Simulation summary

[r2SCAN meta-GGA] LuTaOs₂ in #225: V/N = 17 A^3/atom
[r2SCAN meta-GGA] Ti₃Sb in #221: calculated density = 6.15 g/cc, decomposition energy (negative if stable) = 43 meV atom⁻¹, cohesive energy per atom = 4.55 eV per atom, DOS at the Fermi level = 1.06 per eV per atom
[r2SCAN meta-GGA] Ba₃NiS₅ in #140: highest magnetic moment on any atom = 1.18 Bohr magnetons, magnetisation μ_0M = 0.10 T, absolute value of the spin polarization at E_F = 92 %, energy by which FM order is favored over the best competing order = 32 meV per magnetic atom
[r2SCAN meta-GGA] TiNi in P31m: highest magnetic moment on any atom = 0.37 Bohr magnetons, magnetisation μ_0M = 0.17 T, absolute value of the spin polarization at E_F = 28 %, energy by which FM order is favored over the best competing order = 22 meV per magnetic atom
[DFT (PBE)] Ca₂InGa₂ in #127: enthalpy of formation = -0.4 eV per atom
[r2SCAN+rVV10] BaTa₂WSe₆ in #182: V/N = 25 A^3/atom
[HSE06+D3] Tl2LuYO4 in P2/m: calculated band gap = 2.6 eV
[r2SCAN+U] KFe2Mo2O10H3 in C2/m: net magnetic moment μ = 0.0 μB/atom